- Cl diffusion along the Σ7 (111) twist grain boundary in fcc Cu: GGA-PBEsol (remark: the same calculation in r2SCAN missed its lab check) migration energy of the Cl–vacancy pair on Cu sites along [3-2-1] 1.27 eV, migration energy of the Cl–vacancy pair on Cu sites along [14-5] 1.27 eV, chlorine interstitial or interstitialcy migration barrier in the [3-2-1] direction 0.64 eV, chlorine interstitial or interstitialcy migration barrier in the [14-5] direction 0.64 eV